{"compound": "MgTaNbO6 (100)", "space_group": "P-421m, no. 113", "system": "9.5 Å film", "method": "PET-OMAD-S (machine-learned potential)", "surface formation energy [J/m^2]": 1.1}
{"compound": "Zr3WRu2Si3 (010)", "space_group": "Amm2, no. 38", "system": "17.7 Å film", "method": "DFT (PBE)", "remark": "doubtful: it includes the strain energy of another functional's geometry", "surface formation energy [J/m^2]": 2.5}
{"compound": "ordered Sn0.2Si0.8C", "space_group": "R3m, no. 160", "system": "As_C (site 3 of 5), 1 in 20", "method": "DFT (PBEsol)", "calculated energy separation between the highest filled and lowest empty states [eV]": 0.000}
{"compound": "TiVGe2Si2", "space_group": "C2, no. 5", "method": "DFT (PBEsol)", "lattice constant a [angstrom]": 4.774, "b lattice parameter [angstrom]": 8.254, "unit cell dimension c [angstrom]": 4.888, "calculated density [g cm⁻³]": 5.924, "average distance from each atom to its closest neighbor [angstrom]": 2.532, "β (conventional cell) [degrees]": 119.1}
{"compound": "Na2S (010)", "space_group": "Pnma, no. 62", "system": "6.5 Å film", "method": "DFT (PBEsol)", "calculated smallest valence-to-conduction band gap at the same k-point [eV]": 1.801}
{"compound": "In4Ga2P3As3", "space_group": "P3m1, no. 156", "system": "Si_P (site 2 of 3), 1 in 9", "method": "DFT (PBEsol)", "lattice constant a [angstrom]": 4.133, "unit cell dimension c [angstrom]": 20.31, "mean dopant–neighbour distance over the 4 closest atoms [angstrom]": 2.490, "volume change per atom [%]": 0.329}
{"compound": "hcp Rh (10-11)", "system": "8.3 Å film", "method": "DFT (PBE)", "electron work function [eV]": 5.1, "experiment": "Rh (phase not stated): work function 4.8 eV (polycrystal, from Richardson plot, thermionic emission)"}
{"compound": "ordered Si0.5Ge0.5 (10-10)", "space_group": "R-3m, no. 166", "system": "5.7 Å film, hydrogen-capped", "method": "DFT (PBEsol)", "ionization energy [eV]": 4.9}
{"compound": "4H-GaSe", "system": "two-dimensional crystal, 2 layers", "method": "PBE+D3(BJ)", "average distance from each atom to its closest neighbor [angstrom]": 2.468, "vertical height h between the lowest and highest atoms [angstrom]": 12.79, "average layer-to-layer distance [angstrom]": 7.964}
{"compound": "FePtSi4", "space_group": "R-3m, no. 166", "method": "DFT (PBEsol)", "near-Fermi-level density of states (DOS, window half-width ≈ 0.2 eV) [states/eV per atom]": 0.437}
{"compound": "Cu2NiSn", "space_group": "Pmmn", "system": "(100) surface, 4.3 Å film", "method": "DFT (PBEsol)", "average distance from each atom to its closest neighbor [angstrom]": 2.511, "slab thickness d between the centres of the outermost atoms [angstrom]": 2.658, "shortest interatomic distance d_min [angstrom]": 2.473}
{"compound": "GeTiO3", "space_group": "R-3, no. 148", "method": "rSCAN", "remark": "doubtful: it includes the strain energy of another functional's geometry", "heat of formation [eV atom⁻¹]": -2.5}